Simulation summary

Task: estimate the WC result for the (110) face of Heusler Pd2LiGe in Fm-3m, #225 (10.6 Å thick film) (remark: doubtful: it includes the strain energy of another functional's geometry).
Answer: surface energy 0.98 J/m2

Task: estimate the DFT (PBEsol) result for the Ti-Mo-Fe compound TiMo3Fe8 in P3m1, #156.
Answer: theoretical band gap 0.00 eV

Q: What does DFT (PBEsol) give for Nb4P4Se3S in C2, #5 (remark: doubtful: the average over energy may be far from the value at the Fermi level itself, and can even change the other way)?
A: The density of states within about 0.4 eV of the Fermi level is 0.499 states/eV per atom.

Q: What does PET-MAD-S 1.6 (machine-learned potential) give for W2Ta2C3N in Fmm2, #42?
A: The volume is 10.8 Å³/atom.

Q: What does DFT (PBEsol) give for the (110) surface of OsRhAl2 in Fm-3m (4.2 Å film)?
A: The surface energy is 2.68 J/m2.

In the lab, undoped Te (P3121) shows a band gap of 0.33 eV (298 K).
Task: estimate the hybrid DFT (HSE06) result for a neutral oxygen interstitial defect in t-Te (27 atoms/cell).
Answer: theoretical widest gap near the Fermi level 0.324 eV and theoretical gap between filled and empty levels 0.324 eV

Task: estimate the DFT (PBEsol) result for the (100) face of SiGeO4 in P21, #4 (4.4 Å thick film) (remark: doubtful: it includes the strain energy of another functional's geometry).
Answer: surface energy 0.49 J/m2

Q: What does optB88-vdW give for a neutral vacancy on the molybdenum sublattice (next to 6 Se) in MoSSe in P-6m2, #187 (24 atoms/cell)?
A: The theoretical gap between filled and empty levels is 0.000 eV.

Q: What does optB88-vdW give for a 2D form of BiSbSe2Te in R3m, #160 (1-layer-thick film)?
A: The electron affinity is 4.81 eV.

Q: What does DFT (r2SCAN) give for the (010) face of GaIn2P2As in Imm2, #44 (6.1 Å thick film)?
A: The ionization potential is 5.03 eV.

Q: What does hybrid DFT (HSE06) give for the (11-20) face of indium gallium aluminum arsenide InGaAlAs3 in P3m1, #156 (8.3 Å thick film)?
A: The ionization potential is 5.52 eV.

Q: What does DFT (PBEsol) give for the (100) face of Al3As2Sb in Imm2, #44 (4.1 Å thick film)?
A: The mean distance to the nearest neighbour is 2.444 Å, the distance between the film's outermost nuclei is 2.980 Å and the shortest distance between two atoms is 2.402 Å.

Q: What does DFT (PBEsol) give for the (11-20) face of lanthanum yttrium oxide LaYO3 in P3m1, #156 (3.8 Å thick film)?
A: The mean distance to the nearest neighbour is 2.160 Å, the distance between the film's outermost nuclei is 2.425 Å and the shortest distance between two atoms is 2.124 Å.

Q: What does DFT (PBEsol) give for a (111) film of La3Mg (about 12 Å thick, with Y for the outermost La)?
A: The mean distance to the nearest neighbour is 3.366 Å, the height between the outermost atoms is 8.494 Å and the distance from a replaced site to the nearest atom of the rest of the film is 3.343 Å.

Task: estimate the PBE+D3(BJ) result for Zn substituting for Al (site 1 of 2) in InAl5N6 in P31m (1 in 15) (remark: doubtful: it includes the strain energy of another functional's geometry).
Answer: substitution energy 4.38 eV

Q: What does DFT (PBEsol) give for the (100) face of Si2CGe in Pmn21, #31 (10.1 Å thick film)?
A: The mean distance to the nearest neighbour is 1.990 Å, the distance between the film's outermost nuclei is 9.657 Å and the shortest distance between two atoms is 1.799 Å.

Task: estimate the DFT (LDA) result for the (11-20) surface of Al2O3 in R-3 (4.8 Å film).
Answer: ionization potential 7.42 eV

Q: What does vdW-DF-C09 give for Al5Sb4Bi in I-4m2, #119?
A: The theoretical widest gap near the Fermi level is 0.958 eV and the theoretical gap between filled and empty levels is 0.958 eV.

Q: What does DFT (PBEsol) give for the (010) face of tin germanide SnGe5 in Imm2, #44 (12.4 Å layer with hydrogen surface passivation)?
A: The ionization potential is 4.18 eV.

Task: estimate the DFT (PBE) result for CuZnS4 in P21/c.
Answer: shortest distance between two atoms 2.048 Å

Q: What does SevenNet-0 (machine-learned potential) give for the magnesium cadmium zinc oxide MgCdZn2O4 in Pm, #6?
A: The formation energy is -1.64 eV/atom.

Task: estimate the DFT (PBEsol) result for the (11-20) face of wurtzite SiGe in P63mc, #186 (9.9 Å layer with hydrogen surface passivation).
Answer: ionization potential 4.59 eV

Task: estimate the PET-OMat-S (machine-learned potential) result for the (11-20) face of hafnium tungsten nitride HfWN2 in P-6m2, #187 (8.8 Å thick film).
Answer: surface energy 1.96 J/m2

Q: What does DFT (PBEsol) give for a neutral hydrogen interstitial defect in ZnSiO3 in C2/m, #12 (pure-element reservoirs, 30-atom supercell) (remark: doubtful: it includes the strain energy of another functional's geometry)?
A: The formation energy is 1.66 eV.

Q: What does DFT (PBE) give for a (010) thin film of tungsten ruthenium oxide WRuO4 (~14 Å thick ({110} of the parent tetragonal lattice), outermost O replaced by Se)?
A: The work function is 4.67 eV.

Q: What does rSCAN give for substitutional tellurium on the phosphorus site in Al4PAs2Sb in P-42m, #111 (1 out of 4) (remark: doubtful: it includes the strain energy of another functional's geometry)?
A: The substitution energy is 1.25 eV.

Q: What does DFT (LDA) give for substitutional boron on the silicon site in Fe2SiO4 spinel (1 out of 4)?
A: The net spin moment of the cell is 32.83 μB and the largest spin moment on one atom is 3.572 μB.

Q: What does rev-vdW-DF2 give for a sheet of TaWMo2S8 in Cm (1 layer)?
A: The cleavage energy is 0.42 J/m2.

Task: estimate the r2SCAN+rVV10 result for a 2D form of NiPS3 in C2/m, #12 (1-layer-thick film) (remark: not the ground state).
Answer: largest spin moment on one atom 1.412 μB

Task: estimate the hybrid DFT (HSE06) result for the (010) face of hafnium titanium oxide HfTiO4 in Pc, #7 (4.7 Å thick film).
Answer: ionization potential 8.91 eV

Q: What does r2SCAN+D3(BJ) give for the (11-20) face of Ga3In2PAs4 in R3m, #160 (8.2 Å thick film) (remark: doubtful: it includes the strain energy of another functional's geometry)?
A: The surface energy is 0.77 J/m2.

Task: estimate the DFT (PBEsol) result for a (100) thin film of Mg-W compound MgW (ca. 12 Å thick).
Answer: density of states within about 0.2 eV of the Fermi level 0.795 states/eV per atom